Simulation summary

tetragonal molybdenum disilicide, -2.4% uniaxial strain along [001] by PET-MAD-S 1.6 (machine-learned potential) => energy relative to the unstrained structure 13.27 meV/atom, applied uniaxial stress (σ > 0 for tension) -13.91 GPa